DFT results

With r2SCAN+rVV10, we obtain for PtTeCl [P4_2/mmc] an interband ε2 (3 eV) of 7.6 and an interband ε2 (5 eV) of 4.8. Calculations on Na5WO4N [Cmc2_1] with r²SCAN yield an electron density of states mass of 2.6 m_e, an effective density of conduction states at 300 K of 1e+20 per cm³, a distance to the next conduction band of 0.07 eV, a hole mass of 14 m_e, a hole density of states mass of 13 m_e and an effective density of valence states at 300 K of 1.2e+21 per cm³. With r²SCAN, we obtain for La2RhPd3Ge4 [P-4m2] a plasma frequency of 3.98 eV, a rms Fermi velocity of 4.59 ×10⁵ m/s, a resistivity times mean free path of 14.9 ×10⁻¹⁶ Ω m², a lowest plasma frequency of 2.05 eV, a highest plasma frequency of 4.66 eV and a resistivity times mean free path along best axis of 11.0 ×10⁻¹⁶ Ω m². With r²SCAN, we obtain for EuHf(AsO4)2 [C2] a computed least direct gap of 0.20 eV and a computed band gap with spin-orbit coupling of 0.00 eV.